Compound  System  Method  Remark  Percolation barrier for diffusion through the glass, measured from the deepest site [eV]
a-LaAlO3  one He atom, at one cell's bottleneck, in a ring of 3 Al, 1 La and 4 O atoms, centred 2.04 Å from the nearest atom of the undisturbed glass, closest contact He to O 2.20 Å  r²SCAN on r²SCAN+rVV10 geometries  not checked against measurements; a learned potential made the glass; a lower site may be missing  0.88